DFT results

Q: What does DFT (PBE) give for the ordered PbS0.5Se0.5 (11-20) surface in R-3m (4.3 Å thick layer)?
A: The ionization energy is 4.82 eV.

Q: What does PBE+D3(BJ) give for a sheet of SnSeS in P1 (2 layers) (remark: doubtful)?
A: The ionization energy is 6.31 eV.

Q: What does r2SCAN meta-GGA give for v_{N}⁰ in a sheet of aluminum nitride (AlN) (32-atom supercell)?
A: The ionization energy is 3.00 eV.

Task: estimate the r2SCAN+rVV10 result for the zinc-blende Sn0.5Ge0.5 (110) surface (4.4-Å-thick slab passivated with hydrogen).
Answer: ionization energy 5.10 eV

Q: What does MS2 give for the (110) surface of zinc-blende ZnSe in F-43m (17.9 Å film)?
A: The ionization energy is 5.82 eV.
When it is measured, the ionisation energy is 6.82 eV ((110) face, photothreshold).

Task: estimate the HSE06@PBE result for the (10-10) surface of InGaS3 in R32 (7.4 Å film).
Answer: ionization energy 6.99 eV

Task: estimate the DFT (PBEsol) result for the (010) surface of In2Ga3P2As3 in Imm2 (4.1 Å film).
Answer: ionization energy 4.98 eV

Q: What does revPBE give for a film, in (001) orientation, of rubidium borohydride (RbBH4) (slab thickness of about 10 Å, surface indexed in the ordered cell)?
A: The ionization energy is 6.46 eV.

Q: What does PW91 give for the AlBN2 (11-20) surface in P3m1 (7.2 Å thick layer)?
A: The ionization energy is 4.98 eV.

Q: What does HSE06 hybrid DFT give for the scheelite-type bismuth arsenate (001) surface (8.7 Å thick layer)?
A: The ionization energy is 8.18 eV.

Q: What does r2SCAN+rVV10 give for a 2D sheet of α-hafnium nitride bromide (3-layer slab)?
A: The ionization energy is 6.39 eV.

Q: What does DFT-LDA give for a sheet of CdZnP2S6 in C2 (1 layer)?
A: The ionization energy is 6.31 eV.

Task: estimate the PBE+D3(BJ) result for a (100)-oriented surface of lanthanum copper oxysulfide (LaCuOS) in P4/nmm (8.0 Å thick layer).
Answer: ionization energy 3.97 eV

Q: What does HSE06 hybrid DFT give for the Al3As2Sb (11-20) surface in P3m1 (10.3 Å thick layer)?
A: The ionization energy is 5.48 eV.

Task: estimate the vdW-DF2 result for a (110)-oriented surface of cesium hexafluorosilicate (Cs2SiF6) in Fm-3m (6.3 Å thick layer).
Answer: ionization energy 8.02 eV

Task: estimate the HSE06 hybrid DFT result for the Pb4TeSSe2 (110) surface in P4mm (6.1 Å thick layer).
Answer: ionization energy 4.64 eV

Task: estimate the PBEsol+D3 result for the Al2NP (100) surface in P-4m2 (16.0 Å thick layer).
Answer: ionization energy 4.76 eV

Task: estimate the r2SCAN meta-GGA result for the MgTe3 (100) surface in P-421m (7.8 Å thick layer) (remark: doubtful: the cells may differ in a second way, such as a distortion that only some of them made, so their differences needn't come from the stated change).
Answer: ionization energy 5.55 eV

Q: What does DFT (PBEsol) give for the HgMgSeTe (11-20) surface in R3m (11.1 Å thick layer)?
A: The ionization energy is 5.38 eV.

Q: What does PBE+D3 give for a (001)-oriented surface of magnesium oxide (MgO) (10.6 Å thick layer)?
A: The ionization energy is 5.25 eV.
When MgO (Fm-3m) is measured, the ionisation energy is 6.7 eV (MIES).

Task: estimate the DFT-LDA result for a 2D sheet of epsilon-indium monoselenide (layer count 1).
Answer: ionization energy 6.11 eV

Task: estimate the PBE+D3 result for the (0001) surface of alpha-quartz SiO2 in P3221 (9.1 Å film).
Answer: ionization energy 8.34 eV
When SiO2 (amorphous) is measured, the ionisation energy is 9.4 eV.

Q: What does revPBE give for the AlZnScO4 (11-20) surface in R3m (8.0 Å thick layer)?
A: The ionization energy is 5.61 eV.

Task: estimate the DFT (PBEsol) result for the TiBeCTe (11-20) surface in R3m (6.7 Å thick layer) (remark: doubtful: the cells may differ in a second way, such as a distortion that only some of them made, so their differences needn't come from the stated change).
Answer: ionization energy 4.90 eV